DFT results

At the r²SCAN level, Mo substituting for Ni at the Σ9 (221)[1-10] symmetric tilt grain boundary in CsCl-type NiAl (Ni substitutional site, 2.7 Å off the boundary plane, 1 solute/0.74 nm²) (remark: not checked against measurements) shows a segregation energy from a substitutional site in bulk NiAl (negative if bound) of 0.42 eV.
At the RPBE level, Ru-for-Ni substitution at the CSL interface of NiAl(110) and WC-type TaN(0001) (Ta-terminated) (one impurity atom per 1.51 nm², near-coincidence match of 13:20 surface cells, in-plane rotation 16.1°, misfit accommodated by straining TaN 1.5% and -0.6%) (remark: not checked against measurements; an idealized interface, with no sites tried inside the TaN) shows a segregation energy from a substitutional site in bulk NiAl (negative if bound) (most stable site) of -0.17 eV.
At the GGA-PBEsol level, NiAl(110)/SiO₂(0001) coincidence interface (α-quartz, O-terminated), Ru on Ni site (one impurity atom per 1.74 nm², near-coincidence match of 15:8 surface cells, in-plane rotation 30°, misfit accommodated by straining SiO₂ 2.9% and 0.8%) (remark: not checked against measurements; an idealized interface, with no sites tried inside the SiO2; the partner has distorted) shows a segregation energy from a substitutional site in bulk NiAl (negative if bound) (most stable site) of -0.13 eV.